Compound	Space group	Functional	Total magnetic moment per atom [μB per atom]
Gd3 Ge3 Os2	Cmcm	PBE+U	0.0